DFT results

r²SCAN gives ScTaRu [Cmcm, orthorhombic] a modulus of the tantalum nuclear quadrupole coupling e²Qq/h of 987 MHz, a highest NQR transition frequency for Ta of 211 MHz, a Vzz(Ru) of 0.95 ×10²¹ V/m², an asymmetry parameter η of the Ru EFG tensor of 0.95, a modulus of the ruthenium nuclear quadrupole coupling e²Qq/h of 10.5 MHz and a highest NQR transition frequency for Ru of 2.81 MHz.

r²SCAN predicts that YPS [P4/nmm, tetragonal] has a modulus of the sulfur nuclear quadrupole coupling e²Qq/h of 3.08 MHz and a highest NQR transition frequency for S of 1.54 MHz.

r²SCAN predicts that PdCu₂Ga₂ [C2/m, monoclinic] has a modulus of the copper nuclear quadrupole coupling e²Qq/h of 8.11 MHz, a highest NQR transition frequency for Cu of 4.06 MHz, a Vzz(Ga) of -5.15 ×10²¹ V/m², an asymmetry parameter η of the Ga EFG tensor of 0.63, a modulus of the gallium nuclear quadrupole coupling e²Qq/h of 21.3 MHz and a highest NQR transition frequency for Ga of 11.3 MHz.

r²SCAN predicts that ScZrPdIn [P4mm, tetragonal] has a modulus of the zirconium nuclear quadrupole coupling e²Qq/h of 5.35 MHz, a highest NQR transition frequency for Zr of 1.60 MHz, a Vzz(Pd) of 1.70 ×10²¹ V/m², an asymmetry parameter η of the Pd EFG tensor of 0.00, a modulus of the palladium nuclear quadrupole coupling e²Qq/h of 27.1 MHz and a highest NQR transition frequency for Pd of 8.14 MHz.